Calculated properties

harmonic transition-state theory on r2SCAN+rVV10//rev-vdW-DF2 run on CHCHC* dissociation into C2H2* and C* on the Ni/Si-terminated NiSi(111) surface (remark: the same calculation in rev-vdW-DF2 missed its lab check on barriers; the surface itself rearranges; a much lower path may exist) finished: decadic logarithm of the forward rate coefficient in s⁻¹ at 200 °C = -6.1, decadic logarithm of the forward rate coefficient in s⁻¹ at 300 °C = -2.7, decadic logarithm of the forward rate coefficient in s⁻¹ at 400 °C = -0.4, 300 °C reverse rate constant per site at unit coverages, log10(k/s⁻¹) = -2.4